Simulation summary

Crystal, Space group, Case, Method, Average nearest-neighbor distance around K (CN = 14) [Å]
Au4Na2KCs, "Pmmm, orthorhombic", "SL with (m, n) = (2, 2)", PBE, 3.669